In2Ga2P3As (R3m), -1.5% biaxial strain in the (0001) plane / RPBE / total energy per atom referenced to zero strain: 4.634 meV per atom / mean biaxial stress (tension positive): -1.970 GPa
SnGePb (Imm2, no. 44) / DFT-r2SCAN / mean density of states in a window of roughly ±0.2 eV centred on EF: 0.119 states/eV per atom